- NbP in I41md, free-standing 0.66 nm thick (112) film, 6 atomic layers, unlike faces with the top one Nb-terminated, with 3.4 F atoms/nm² adsorbed in an ordered layer on the top face: DFT (r2SCAN) (remark: not checked against measurements; magnetic here, unlike the bulk, perhaps spuriously) adsorption energy per F atom relative to ½ F$_{2}$ (negative = bound, no ZPE) -4.89 eV
- osmium in P6$_{3}$/mmc, #194, isolated 0.65 nm thick (0001) slab, 3 atomic layers, with 7.7 F atoms/nm² adsorbed in an ordered layer on the top face: PBEsol on rescaled r2SCAN geometries (remark: not checked against measurements) adsorption energy per F atom relative to ½ F$_{2}$ (negative = bound, no ZPE) -2.90 eV